Simulation summary

boron-doped wurtzite GaN (8.33% of cation sites), (0001) film at -3% biaxial strain, one quasi-random Ga44B4N48 cell by LDA (remark: the same calculation in r2SCAN+rVV10 missed its lab check) -> high-frequency dielectric constant perpendicular to the c axis 5.43, ε$_∞$,∥ 5.90
the reaction Ru(EtCp)(dmpd)* → Ru(CH3C(CH)CHC(CH2)CH3)(EtCp)* + H* on Ru(0001) precovered with 0.6 dmpd per nm², 1.59 nm² cell, dmpd: 2,4-dimethylpentadienyl by RPBE//rev-vdW-DF2 (remark: it binds differently on the clean surface) -> ΔE$_a$,app (covered − clean), with gas-phase reference states 1.08 eV
methyl-functionalized amorphous SiO$_2$ (model of SiOCH) with 2.8 Si-CH$_3$/nm² and 1.4 OH/nm², reaction [C4H7O2]* + Ru(tmm)(CO)3 → [C4H7O2]Ru(tmm)(CO)2* + CO (Ru(tmm)(CO)3 = tricarbonyl(trimethylenemethane)ruthenium) at a full inhibitor layer of butanoic acid (bound by nPrCOOH + OH* → C4H7O2* + H2O; 0.7 per nm²), 1.45 nm² cell by HSE06-D3(BJ)//r2SCAN+rVV10 (remark: not checked against measurements; one patch of a glass that a learned potential made; the slab may have a lower form) -> final-state energy with products adsorbed, relative to reactants at infinite separation 0.80 eV, ΔE, separated reactants → separated products 1.01 eV
aqueous cleavage of the B-N bond of B(NH2)(OH)-NHB(NH2)2 (a cluster model of boron nitride) by acid hydrolysis with H3O⁺, 3 further explicit waters, etchant at 1 mol/L, an alternative to the lowest path found, associative path by LC-ωPBE-D3(BJ)/SMD//B3LYP-D4 (remark: this method missed its lab check) -> Gibbs free energy barrier at 25 °C (largest rise from the reactants or any preceding minimum) 47.7 kJ mol⁻¹
alpha-Ga2O3 [R-3c], C on O's site by DD-RSH-CAM -> shortest C–Ga bond length, q = -2 1.90 Å, Δr(C) from the lattice site, q = -2 0.05 Å
a-In–Ga–Zn–O with cation ratio In:Ga:Zn = 10:1:1, In atom (bonded to 6 O at 2.13 to 2.22 Å), defect-free, quenched sample 3 by r2SCAN with semicore states (remark: such values missed their lab check, which had only other elements; a learned potential made the glass) -> C_Q (e²qQ/h) of ¹¹⁵In 158 MHz
fluorinated bixbyite Y2O3(111), with 3.1 F per nm², ligand transfer F* + Si(CH3)4 → CH3* + SiF(CH3)3, which hands CH3 to a top Y atom (originally bonded to 3 O and 3 F), 1.94 nm² cell by HSE06-D3(BJ)//r2SCAN+rVV10 (remark: r2SCAN+rVV10 missed its lab check on barriers) -> activation barrier relative to the adsorbed state 2.84 eV, saddle-point energy relative to the separated reactants 2.24 eV, backward barrier from the adsorbed product state 2.10 eV, overall activation barrier including product desorption (maximum energy increase from any state to a subsequent one) 2.84 eV
yttrium-doped wurtzite GaN (33.3% of cation sites), (0001) film at -1% biaxial strain, one quasi-random Ga32Y16N48 cell, single domain by LDA (remark: not checked against measurements) -> C11 239 GPa, C12 135 GPa, C13 128 GPa, C33 228 GPa, C44 55 GPa
Sn on Hf's site in free-standing monolayer 1T-HfS2 by HSE06 (remark: not checked against measurements) -> formation energy when neutral (from α-Sn and hcp Hf) 4.43 eV
GaAs [P6$_3$mc], prism-plane stacking fault with (11-20) fault plane, with a shift of 1/2[1-101], repeated every 30 Å by r2SCAN (remark: not checked against measurements; a shift away from the gap comes only from the repetition) -> theoretical narrowing of the energy gap E$_g$ 0.031 eV, valence-band offset relative to the perfect crystal (positive when the edge is higher) 0.033 eV, ΔE$_c$ relative to the perfect crystal (positive = higher in energy) 0.002 eV
the gas-phase dissociative electron attachment e⁻ + RuCpCl(CO) → RuCp(CO) + Cl⁻ by ωB97M-V//ωB97X-D3(BJ) (remark: not checked against measurements) -> thermochemical threshold E$_{th}$(0 K) 0.46 eV
elementary step MoO(OH)Cl$_2$* + * → MoO$_2$Cl$_2$* + H* on Mo(110) by r2SCAN+rVV10//rev-vdW-DF2 (remark: this method puts whole depositions too far uphill) -> ΔE$_{rxn}$ (species adsorbed separately) -1.07 eV
polar orthorhombic (Pca21) Hf$_{0.5}$Zr$_{0.5}$O$_2$ with Sc on 12.5% of the cation sites and Ta on 12.5% of the cation sites, stress-free, one quasi-random Hf12Zr12Sc4Ta4O64 cell by r2SCAN+rVV10 -> mean net Bader charge of Sc 2.13 e, mean net Bader charge of Hf 2.73 e, mean net Bader charge of Zr 2.69 e, mean net Bader charge of Ta 3.04 e, mean net Bader charge of O -1.34 e
CuAu-I Ga$_{0.5}$Al$_{0.5}$As, interstitial O atom, an ordered alloy by HSE06 -> shortest O–Al bond length, q = 0 1.71 Å, shortest O–Al bond length, q = -2 1.81 Å
isolated system of one neutral iron atom and one neutral lutetium atom, lowest electronic state found by scalar-relativistic r2SCAN -> highest occupied molecular orbital energy at a separation of 0.7 Å -2.57 eV, highest occupied molecular orbital energy at a separation of 0.8 Å -2.69 eV, highest occupied molecular orbital energy at a separation of 0.9 Å -2.82 eV, highest occupied molecular orbital energy at a separation of 1 Å -2.87 eV, highest occupied molecular orbital energy at a separation of 1.1 Å -2.92 eV, highest occupied molecular orbital energy at a separation of 1.2 Å -3.02 eV
MgO [Fm-3m], Li substituting for Mg, charge -1, no free-carrier scattering, 1e20 defects/cm³ by HSE06 (partly with r2SCAN force constants) + T-matrix and Boltzmann transport (remark: the same calculation in r2SCAN missed its lab check on dopants that give free carriers; the defect's scattering is probably a little low) -> κ$_L$ at 200 K 79.9 W/(m·K), κ$_L$ at 400 K 36.7 W/(m·K), κ$_L$ at 600 K 23.2 W/(m·K)
a-InGaZnO$_4$, O atom (bonded to 1 In, 2 Ga and 1 Zn; 3.08 Å from the defect) at an O vacancy (charge 0; the missing O was bonded to 1 In, 1 Ga and 2 Zn; nearest metals In at 1.7 Å, Ga at 1.7 Å, Zn at 2.4 Å, Zn at 2.8 Å and In at 3.6 Å) by HSE06 on r2SCAN geometries (remark: such values missed their lab check; a learned potential made the glass; the sign means little, as η is near 1) -> C_Q(¹⁷O) -2.81 MHz
SiO$_2$-on-silicon system with (001) substrate orientation, O atom (bonded to 2 Si at 1.57 to 1.80 Å with an angle of 144°; 3.6 Å from the defect's centre; 3.1 Å into the amorphous SiO2 from the interface) at an O dangling bond (backed by one Si) (charge -1; 4.0 Å into the amorphous SiO2 from the interface) in a stack by HSE06 ΔSCF (remark: atoms' shifts narrowly missed their lab check; one small model of the interface) -> O 1s binding energy shift relative to the average inside the defect-free amorphous SiO$_2$ -2.62 eV
diamond cubic Si, Au at a substitutional site neighboring an interstitial C atom, charge -2, spin 1/2, about Cs symmetry, nucleus: Si with 1 C at 1.82 Å, 3 Si at 2.34 to 2.49 Å and 1 Au at 2.52 Å, 1.82 Å from the atom with the most spin by DD-PBE0 on HSE06 geometries (remark: another electronic state than HSE06's) -> site spin magnetisation (Voronoi-cell integration) 0.011 electrons
TiO$_2$ in the rutile structure with Zr occupying 4 of the Ti sites in 8 formula units, one quasi-random cell, stress-free, space group Cm, the ideal rutile cell's axes a ≤ b by PBEsol on r2SCAN+rVV10 geometries (remark: not checked against measurements; its symmetry isn't settled) -> a-axis Born effective charge averaged over the Ti atoms 5.71 e, mean Born charge of titanium in the b direction 5.71 e, average Born effective charge of Ti along the c axis 6.95 e, a-axis Born effective charge averaged over the Zr atoms 5.80 e, mean Born charge of zirconium in the b direction 5.80 e, average Born effective charge of Zr along the c axis 6.83 e
Si(001)-(2×1):H with one P atom in the nearest like top-layer position not directly bonded to the reaction site, which is itself not part of the H coverage, reaction Si2H6(g) → SiH3* + SiH3* (dissociative adsorption) at the two atoms of one dimer (bare Si and bare Si), no H on P, 2.36 nm² cell by transition-state theory on r2SCAN+rVV10 (remark: this method missed its lab check on barriers) -> common logarithm of the rate constant in s⁻¹ for the adsorbed reactant to cross the barrier at 800 °C 10.5, common logarithm of the rate constant in s⁻¹ for the adsorbed reactant to cross the barrier at 1000 °C 10.8
the aqueous reaction H2O2 + H16GeSi9 (SMILES [SiH2]1[SiH]2[SiH2][SiH]3[SiH2][SiH]1[SiH2][SiH]([SiH2]2)[GeH2]3) → H2O + H16GeOSi9 (SMILES [O]1[GeH2][SiH]2[SiH2][SiH]3[SiH2][SiH]1[SiH2][SiH]([SiH2]3)[SiH2]2), undissociated molecules at 1 mol/L in pure water, no explicit solvent by ωB97M-V/C-PCM//B3LYP-D4 (remark: checked against only a few measurements) -> change in Gibbs energy on reaction at 25 °C -390.8 kJ mol⁻¹
amorphous In-Ga-Zn oxide (In:Ga:Zn = 2:1:2), Zn atom (bonded to 5 O at 1.93 to 2.29 Å), defect-free, quenched sample 4 by LAK on r2SCAN geometries (remark: such values missed their lab check; a learned potential made the glass) -> ⁶⁷Zn quadrupole coupling constant (C_Q) 20.6 MHz
a-In–Ga–Zn–O with cation ratio In:Ga:Zn = 1:3:2, Ga atom (neighbours O at 1.85, 1.86 and 1.90 Å; H at 1.62 Å; nearest metal Ga at 2.83 Å; 1.62 Å from the defect) at an O vacancy holding one H (charge 0; as H on metal; the missing O was bonded to 2 Ga and 1 Zn; nearest metals Ga at 1.8 Å, Ga at 1.9 Å, Zn at 2.6 Å, Ga at 3.5 Å and Zn at 3.6 Å) by HSE06 on r2SCAN geometries (remark: not checked against measurements; a learned potential made the glass; this method's Ga and In couplings were 30 to 70% too small in two measured radicals; the isotropic part lacks core polarization; this form is never the stable one in HSE06) -> isotropic component of the ⁶⁹Ga hyperfine coupling tensor 875 MHz, ⁶⁹Ga hyperfine tensor principal component with the smallest absolute value 847 MHz, principal value of A(⁶⁹Ga) with the second-largest magnitude 848 MHz, ⁶⁹Ga hyperfine coupling A$_{zz}$ (largest-magnitude principal value) 930 MHz
reaction Rh(EtCp)(cod)* → Rh(cyclo[C(CHCH3)CHCHCHCH])(cod)* + H* on Rh(111), cod: 1,5-cyclooctadiene by rev-vdW-DF2 (remark: this method missed its lab check) -> activation energy (E$_a$) relative to the adsorbed reactant state 0.33 eV, E$_a$,app (from the gas-phase reactant) -1.23 eV
TaSi$_2$ [P6$_2$22], S substituting for Si at the (0001) stacking fault, with a shift of 1/6[2-1-10] by RPBE on r2SCAN geometries (remark: not checked against measurements) -> ΔE$_{seg}$ (site adjacent to the fault plane, nearest position, negative = segregation favored) -0.260 eV, minimum segregation energy among sites near the fault, negative if attractive -0.460 eV
hydroxylated monoclinic HfO2(-111), with 2.3 terminal OH and 2.3 bridging OH per nm², reaction O-H* + O-Hf(OH)3* → (O)2Hf(OH)2* + H2O (condensation; following O-H* + HfCl4 → O-HfCl3* + HCl and then O-HfCl3* + H2O → O-HfCl2(OH)* + HCl and then O-HfCl2(OH)* + H2O → O-HfCl(OH)2* + HCl and then O-HfCl(OH)2* + H2O → O-Hf(OH)3* + HCl; the grafted Hf is bonded to two O and one OH of the surface), 1.31 nm² cell by transition-state theory on rev-vdW-DF2//r2SCAN+rVV10 (remark: not checked against measurements; the products lie above the transition state) -> log10(k/s⁻¹) at 100 °C 2.8, log10(k/s⁻¹) at 200 °C 4.9, log10(k/s⁻¹) at 300 °C 6.3, log10(k/s⁻¹) at 400 °C 7.2
wet-etch step in which aqueous HF$_2$⁻ and NH$_4$⁺ together break the Si-O bond of the SiO$_2$ model Si(OH)$_3$-OSiH$_3$, 3 further explicit waters, etchant at 1 mol/L, its parts already together, associative path by PBE0-D3(BJ)/SMD//B3LYP-D4 (remark: this method missed its lab check) -> Gibbs free energy of association of the separated reactants into the reactant complex at 25 °C 5.8 kJ mol⁻¹, ΔG‡(TS1) vs. separated reactants (Si–F formation, 25 °C) 51.9 kJ mol⁻¹, ΔG for forming the first intermediate, an adduct, from the separate reactants at 25 °C 34.3 kJ mol⁻¹, ΔG of the second intermediate vs. separated reactants (adduct, 25 °C) 38.2 kJ mol⁻¹, relative Gibbs energy of TS3 (Si-O scission, 25 °C, separated reactants = 0) 47.1 kJ mol⁻¹, Gibbs free energy of the product complex relative to the separated reactants at 25 °C 5.5 kJ mol⁻¹
bare Pt(111) slab, one impact of a neutral 6.8 eV Xe atom, incident at 45° from the normal, on a line that passes 0.94 Å from Pt at the top and 1.90 Å from Pt at the top, slab at 0 K, at the moment of the greatest force on the projectile by PBEsol on r2SCAN geometries (remark: not checked against measurements; one trajectory, not a mean) -> potential energy change ΔE$_{pot}$ from the resting slab and far-off projectile 1.24 eV
SiHMe3 adsorbed on hydroxylated anatase TiO2(001), with 4.7 terminal OH per nm², coverage 0.78 per nm², intact by ωB97M-V//r2SCAN+rVV10 (remark: not checked against measurements; the real surface's reconstruction is left out) -> electronic adsorption energy ΔE$_{ads}$, exothermic negative -0.52 eV
otherwise hydrogen-terminated 4H-SiC(0001) surface with steps one bilayer high, reaction NH3(g) → NH2* + H* (dissociative adsorption; NH2 goes to the Si atom and H to the C atom) at an atom of a step's edge and a top atom bonded to it (bare C and bare Si), 2.62 nm² cell by transition-state theory on r2SCAN+rVV10 (remark: this method missed its lab check on barriers) -> common logarithm of the rate constant in s⁻¹ for the adsorbed reactant to cross the barrier at 1100 °C 10.6, common logarithm of the rate constant in s⁻¹ for the adsorbed reactant to cross the barrier at 1350 °C 11.0, common logarithm of the rate constant in s⁻¹ for the adsorbed reactant to cross the barrier at 1600 °C 11.2
the reaction Al(CH3CH(CH2)CH3)2I* → Al(CH3CH(CH2)CH3)I* + CH3CH(CH2)CH3* on Al/Sc-terminated Al3Sc(111) by RPBE//rev-vdW-DF2 (remark: this method puts whole depositions too far uphill; an adsorbate has partly split) -> ΔE$_{rxn}$ (species adsorbed separately) -0.12 eV